{"formula": "ordered NbW₀.₅Mo₁.₅", "sg": "Cmm2", "xc": "PET-OMAD-S (machine-learned potential)", "Voigt–Reuss–Hill shear modulus [GPa]": 74.69, "modulus of elasticity (Hill average) [GPa]": 201.3, "VRH Poisson's ratio": 0.348, "polycrystalline longitudinal elastic wave velocity vl [km/s]": 5.316, "shear sound speed (polycrystalline) [km/s]": 2.569, "Debye temperature from elastic constants [K]": 340.6}
{"formula": "Rh₃Ga", "sg": "Pm3̄m", "xc": "LDA", "density of states within about 0.2 eV of the Fermi energy [states/eV per atom]": 1.068, "average vF [10⁵ m/s]": 2.964, "Voigt–Reuss–Hill shear modulus [GPa]": 65.87, "modulus of elasticity (Hill average) [GPa]": 182.3, "second-order elastic constant C11 [GPa]": 297.2, "second-order elastic constant C12 [GPa]": 243.2}
{"formula": "Ba₃Sc₄O₉", "sg": "R3̄m", "xc": "LDA", "directional harmonic mean hole mass ⟨1/mh*⟩⁻¹ [m_0]": 1.138}
{"formula": "AuInAt₄", "sg": "I4̄", "xc": "PET-MAD-S 1.6 (machine-learned potential)", "bulk modulus B [GPa]": 10}
{"formula": "Y₆Zn₂Al₃In", "sg": "I4mm", "xc": "PBEsol", "density of states within about 0.4 eV of the Fermi energy [states/eV per atom]": 0.576, "Voigt–Reuss–Hill shear modulus [GPa]": 39.79, "modulus of elasticity (Hill average) [GPa]": 99.91, "highest Γ-point phonon frequency of the simulation cell [1/cm]": 265.2, "energy relative to the composition-weighted average of Y₃ZnAl₂ and Y₃ZnIn₂ in their P4/mmm forms [meV per atom]": 5.468, "VRH Poisson's ratio": 0.255}
{"formula": "MnAuGa", "sg": "P6₃/mmc", "xc": "PBEsol", "theoretical density [g/cm³]": 11.71, "average nearest-neighbor distance [angstrom]": 2.601, "lattice constant a [angstrom]": 4.361, "lattice constant c [angstrom]": 5.535, "mean distance between the gold site and the 11 closest atoms [angstrom]": 2.757}
{"formula": "ordered GaP₀.₇₅Sb₀.₂₅", "sg": "P4̄3m", "xc": "GFN1-xTB (tight binding)", "mean atomic volume [Å³/atom]": 23.9}
{"formula": "ordered Co₄Sn₀.₅Ge₀.₅", "sg": "C2/m", "xc": "PBEsol+SOC", "density of states within about 0.2 eV of the Fermi energy [states/eV per atom]": 1.038, "maximum spin magnetic moment on a single atom [Bohr magnetons]": 1.396, "largest absolute orbital contribution to an atom's magnetic moment [Bohr magnetons]": 0.070}
{"formula": "V5Al", "sg": "Cmmm", "case": "at 15 GPa", "xc": "PBEsol", "remark": "without LO-TO splitting", "highest Γ-point phonon frequency [1/cm]": 436}
{"formula": "Tl2HSBr", "sg": "P21/m", "case": "+2% uniaxial strain along [100], other dimensions held", "xc": "HSE06", "calculated direct band gap [eV]": 2.549}
{"formula": "MgZn₄SSe₄", "sg": "I4̄m2", "xc": "r2SCAN", "calculated E_gap [eV]": 2.22}
{"formula": "Ba₂CaTaS₆", "sg": "C2/m", "xc": "r2SCAN", "mean atomic volume [Å³/atom]": 25.9}
{"formula": "HgGa2S2Se2", "sg": "C2", "case": "at 1 GPa", "xc": "evGW0@r2SCAN", "calculated E_gap [eV]": 2.50}
{"formula": "KCdSbBr₅Cl", "sg": "P1", "xc": "LAK", "remark": "doubtful: it includes the strain energy of another functional's geometry", "energy relative to the composition-weighted average of KCdSbCl₆ and KCdSbBr₆ in their P312 forms [meV per atom]": -0.497}
{"formula": "MgSnCl6", "sg": "R-3", "xc": "HSE06", "remark": "without LO-TO splitting", "highest Γ-point phonon frequency [1/cm]": 317}
{"formula": "MoRh3Ga2", "sg": "P4/mmm", "xc": "PBEsol", "density of states within about 0.2 eV of the Fermi energy [states/eV per atom]": 0.481, "Voigt–Reuss–Hill shear modulus [GPa]": 99.85, "modulus of elasticity (Hill average) [GPa]": 263.1, "second-order elastic constant C11 [GPa]": 410.6, "second-order elastic constant C12 [GPa]": 116.9, "second-order elastic constant C13 [GPa]": 206.4}